DFT results

1. AlN(10-10), with one NH2 on each top Al and one H on each top N, reaction N-H* + N-Ga(NH2)2* → (N)2Ga(NH2)* + NH3 (condensation; following N-H* + GaMe3 → N-GaMe2* + CH4 and then N-GaMe2* + NH3 → N-GaMe(NH2)* + CH4 and then N-GaMe(NH2)* + NH3 → N-Ga(NH2)2* + CH4; the grafted Ga is bonded to one N and one NH2 of the surface), 0.93 nm² cell: transition-state theory on RPBE//r2SCAN+rVV10 (remark: not checked against measurements; the products lie above the transition state) log10 of the rate constant of crossing the barrier in s⁻¹ (100 °C) 2.8, log10 of the rate constant of crossing the barrier in s⁻¹ (200 °C) 4.8, log10 of the rate constant of crossing the barrier in s⁻¹ (300 °C) 6.2, log10 of the rate constant of crossing the barrier in s⁻¹ (400 °C) 7.1
2. amorphous oxide of In and Ga in the atomic ratio 1:2, O atom (bonded to 2 In and 1 Ga; 3.14 Å from the defect) at an O vacancy (charge 0; the missing O was bonded to 2 In and 1 Ga; nearest metals Ga at 1.4 Å, In at 2.1 Å, In at 2.5 Å, Ga at 2.9 Å and Ga at 3.3 Å): r2SCAN (remark: such values missed their lab check; a learned potential made the glass) quadrupole coupling C_Q of ¹⁷O 4.28 MHz, field-gradient asymmetry η 0.40
3. ZnInGaO4 (R3m), sulfur incorporated on the oxygen sublattice (SO), 1×10^20 uncharged defects per cm³ at oxygen positions with 1 Ga and 3 Zn in the first shell, ordered lattice: PBEsol (partly with r2SCAN force constants) + T-matrix and Boltzmann transport (remark: the same calculation in r2SCAN missed its lab check; the real, disordered material conducts heat much less well) mean phonon-defect scattering rate from the force-constant change alone (0.5 THz) 0.0042 ns⁻¹
4. Sn–O bond cleavage by HF in the tin silicate cluster model SnF3-OSi(OH)3 in aqueous solution, 3 extra explicit H2O, [etchant] = 1 M, incoming ligand coordinates to the metal first: ωB97M-V/SMD//B3LYP-D4 (remark: this method missed its lab check; includes the metal's uptake of water; the metal may hold too few waters; forms with a further bridge, which can be much lower, were left out) Gibbs energy of the reactant complex relative to the separated reactants (25 °C) -106.2 kJ/mol, Gibbs energy of the first transition state relative to the separated reactants (Sn-F forms, 25 °C) -63.9 kJ/mol, Gibbs energy of the first intermediate relative to the separated reactants (with the bond whole and a new group other than water on the metal, 25 °C) -121.6 kJ/mol, Gibbs energy of the second transition state relative to the separated reactants (H transfer, 25 °C) -116.4 kJ/mol, Gibbs energy of the second intermediate relative to the separated reactants (with the bond whole and a new group other than water on the metal, 25 °C) -126.3 kJ/mol, Gibbs energy of the third transition state relative to the separated reactants (Sn-O breaks, 25 °C) -75.5 kJ/mol
5. NiSi (Pnma), MnP-type structure with b < a < c, equitriaxial tensile stress: r2SCAN (remark: not checked against measurements; not well converged with the k-mesh, so an early peak may not be real; in r2SCAN an instability sets in before the peak) ideal hydrostatic tensile strength (first peak of the true stress) 25.4 GPa, engineering mean linear strain at the peak stress 10 %, ratio of the ideal strength to the triaxial modulus 3B 0.047
6. β-Ga2O3, cobalt incorporated on the gallium sublattice (CoGa), Ga sublattice position coordinated by 6 O atoms, mean separation 2.00 Å, total spin magnetization 1 μB (charge state +1), 0 μB (charge state 0): DD-r2SCAN (remark: the spin is unsure; a lower electronic state was found; such values missed their lab check) relaxation energy (charge +1, from the geometry of charge 0) 0.69 eV, Huang Rhys factor (charge +1, from the geometry of charge 0) 11, effective phonon energy (charge +1, along the +1/0 configuration coordinate) 52 meV, relaxation energy (charge 0, from the geometry of charge +1) 0.73 eV, Huang Rhys factor (charge 0, from the geometry of charge +1) 12, effective phonon energy (charge 0, along the +1/0 configuration coordinate) 54 meV
7. zinc blende Ge0.5Si0.5 (F-43m), phosphorus incorporated on the germanium sublattice (PGe), ordered cell, defect charge +1: PBEsol (partly with r2SCAN force constants) + T-matrix (remark: not checked against measurements; the real, disordered material conducts heat much less well) lowest resonant phonon-scattering frequency (sharp or broad, from the scattering phase shifts) 4.4 THz
8. α-cristobalite SiO2(101) with 4.9 Q³ silanols/nm², O atom (in C5H14OSbSeSi; bonded to C and Sb; accepting an H bond from O) of the adsorbed product of the step O-Sb(OEt)2* + Se(SiMe3)2 → O-Sb(OEt)(Se(SiMe3))* + SiMe3(OEt) (earlier: Sb(OEt)3 binds at O-H and loses OEt as EtOH), at a coverage of 0.61/nm²: PBEsol ΔSCF on r2SCAN+rVV10 geometries (remark: not checked against measurements; the product may have lower forms; less sure, as electrons probably drifted into a level that the hole pulls down) core-level O 1s binding-energy shift (relative to O bonded to C and Sb in gaseous Sb(OEt)3) 0.19 eV